SiO<sub>2</sub>(101)-supported Pd_5 (α-cristobalite phase, 2.4 –OSiMe3 and 2.4 –OH per nm² of surface), no chemical reaction with the support by r2SCAN+rVV10 (remark: this method missed its lab check; may include a change of the surface itself; an atom lies within the surface; the flat form isn't level) -> energy of the heaped or upright form relative to the flat-lying form -1.36 eV
cobalt cluster (n = 3) on a bare alpha-phase MoO<sub>3</sub>(010) substrate, no chemical reaction with the support by r2SCAN+rVV10 (remark: this method missed its lab check; may include a change of the surface itself; an atom lies within the surface) -> energy of the heaped or upright form relative to the flat-lying form -0.01 eV
4-atom In cluster on TiN(111) terminated by a complete NH layer at the positions of the next N layer, no chemical reaction with the support by RPBE (remark: the same calculation in r2SCAN+rVV10 missed its lab check; an idealized termination) -> energy of the heaped or upright form relative to the flat-lying form -0.44 eV
cluster of 5 antimony atoms on the tungsten (110) surface with half a monolayer of oxygen ordered (2×1) in threefold hollow sites, no chemical reaction with the support by r2SCAN+rVV10 (remark: this method missed its lab check; the flat form isn't level) -> energy of the heaped or upright form relative to the flat-lying form 1.04 eV